First-principles data

Q: What does optB88-vdW give for N<sub>i</sub><sup>×</sup> in Mo2 Ta2 W3 in C2/m (relative to the pure elements, supercell of 28 atoms) (remark: doubtful: it includes the strain energy of another functional's geometry)?
A: The defect formation energy is -0.59 eV.

Q: What does DFT-PBEsol give for a (100)-oriented surface of Ag2 Au3 In2 in C2/m (9.2 Å thick layer) (remark: doubtful: the cells may differ in a second way, such as a distortion that only some of them made, so their differences needn't come from the stated change)?
A: The surface energy is 0.96 J/m².

Task: estimate the r2SCAN+SOC result for As1 Au1 C2 Ti4 in P-6m2.
Answer: density of states within about 0.2 eV of the Fermi level 0.651 states/eV per atom

Q: What does DFT (LDA) give for a (001) film of Fe2PdNi6 (about 7 Å thick (on the ordered crystal's own axes), with Co for the outermost Ni)?
A: The work function is 4.17 eV.

Q: What does SevenNet-0 (machine-learned potential) give for the (010) surface of Sc2S3 in C2/c (16.3 Å film)?
A: The surface energy is 0.48 J/m².

Q: What does TASK give for AgS2 in P2/c?
A: The computed widest gap near the Fermi level is 1.484 eV and the computed gap between filled and empty levels is 0.000 eV.

Q: What does DFT-HSE06 give for a (110)-oriented surface of fluorite-type RaF<sub>2</sub> (11.2 Å thick layer)?
A: The computed band gap is 6.83 eV.

Q: What does optB88-vdW give for Sc3RhGa2 in P4/mmm?
A: The computed band gap is 0.00 eV.

Task: estimate the r2SCAN+D3(BJ) result for a neutral Ca vacancy in Ca2MgZn4Ge3 in P-4m2 (30-atom cell).
Answer: density of states within about 0.4 eV of the Fermi level 0.241 states/eV per atom

Task: estimate the DFT-PBEsol result for Ni<sub>V</sub> in tetragonal VIr (1-in-16 replacement).
Answer: density of states within about 0.4 eV of the Fermi level 1.029 states/eV per atom, spin polarisation near the Fermi level -0.18 % and largest spin moment on one atom 0.661 μB

Task: estimate the DFT-PBEsol result for the (11-20) surface of MgY2CoO6 in R-3 (10.8 Å film).
Answer: work function 5.60 eV

Q: What does DFT-r2SCAN give for Ba1 Ca1 Cd1 Sb2 in Cmc2<sub>1</sub>?
A: The volume is 33.5 Å³ per atom.

Q: What does DFT-r2SCAN give for CdMg3Zn2Te6 in Cm?
A: The hole mass (harmonic mean over directions) is 0.433 m_e and the energy of mixing from CdZn5Te6 and CdMg5Te6 in the Cm structure is 10.35 meV/atom.

Q: What does HISS give for the (110) surface of MoCoGa in F-43m (11.8 Å film) (remark: doubtful: it includes the strain energy of another functional's geometry)?
A: The surface energy is 2.93 J/m².

Q: What does SG4 give for a (001) film of Ir2RhAl8 (about 11 Å thick (on the ordered crystal's own axes))?
A: The density of states within about 0.2 eV of the Fermi level is 0.328 states/eV per atom.

Task: estimate the DFT (LDA) result for V<sub>Sb</sub><sup>×</sup> (4-fold site) in La2 Rh4 Sb3 Zr1 in P-4m2 (cell size N<sub>atoms</sub> = 30).
Answer: density of states within about 0.4 eV of the Fermi level 0.753 states/eV per atom

Task: estimate the SevenNet-l3i5 (machine-learned potential) result for a (11-20)-oriented surface of Fe1 Mn1 Ni2 in R3m (4.9 Å thick layer).
Answer: surface energy 2.18 J/m²

Task: estimate the HSE12s+SOC result for a slab model of the (100) surface of Ga1 Pt2 Sc2 (ca. 8 Å thick, in the ordered crystal's own setting, outermost Ga sites occupied by In).
Answer: computed band gap 0.00 eV

Q: What does DFT-r2SCAN give for a (001) film of ZrAuAl2 (about 13 Å thick (on the ordered crystal's own axes))?
A: The computed band gap is 0.00 eV.

Task: estimate the DFT-HSE06 result for V<sub>Sc</sub><sup>×</sup> (next to 6 Ga and 1 Ge) in Ga3 Ge1 Sc4 in Pmm2 (cell size N<sub>atoms</sub> = 32).
Answer: density of states within about 0.4 eV of the Fermi level 0.536 states/eV per atom

Task: estimate the DFT-HSE06 result for LaCoGeN in P4/nmm (remark: doubtful: it includes the strain energy of another functional's geometry).
Answer: energy of formation -0.71 eV per atom

Q: What does MACE-MPA-0 (machine-learned potential) give for the (11-20) surface of CoNiCu2 in R-3m (4.9 Å film)?
A: The surface energy is 1.97 J/m².

Task: estimate the DFT-HSE06 result for W<sub>Ti</sub><sup>×</sup> in Ta2 Ti1 W5 in I4/mmm (cell size N<sub>atoms</sub> = 32).
Answer: density of states within about 0.4 eV of the Fermi level 0.628 states/eV per atom

Task: estimate the OFR2 result for v<sub>Ir</sub><sup>×</sup> (next to 10 Ir and 2 V) in Ir7 V1 in Fm-3m (Ir-rich limit, 32-atom supercell) (remark: doubtful: it includes the strain energy of another functional's geometry).
Answer: defect formation energy 2.50 eV